{"compound": "NbZr2CN2", "space_group": "Pm", "method": "PBEsol", "lattice parameter a [Å]": 5.246, "unit-cell edge length b [Å]": 2.995, "unit-cell parameter c [Å]": 5.404, "theoretical density [g cm⁻³]": 6.970, "average nearest-neighbor distance ⟨d_NN⟩ [Å]": 2.177}
{"compound": "NiNbSi", "space_group": "F-43m", "method": "PBE", "lattice parameter a [Å]": 5.669, "theoretical density [g cm⁻³]": 6.552, "average nearest-neighbor distance ⟨d_NN⟩ [Å]": 2.455}